According to PET-OMat-S (machine-learned potential), YNiGa3 (Cmmm) has a volume of 18.4 Å³ per atom. At the PBEsol level, NbTi2N3 (I4/mmm) (+2.4% biaxial strain in the (001) plane) shows a volume of 10.1 Å³ per atom.